formula & symmetry & expt. & functional & elastic modulus C44 [GPa] & Poisson's ratio from the Hill-averaged bulk and shear moduli & polycrystalline P-wave velocity [km s⁻¹] & transverse sound velocity v_t of the polycrystalline aggregate [km s⁻¹] & Θ_D (elastic) [K] \\
\hline
HgTe & P3221 & HgTe (F-43m): Poisson's ratio = 0.35 (290 K, Hill average from single-crystal stiffnesses), longitudinal speed of sound = 2.76 km/s (298 K); HgTe (cubic, F-43m): Debye temperature = 143 K & LDA+SOC & 22.08 & 0.297 & 2.536 & 1.362 & 148.4 \\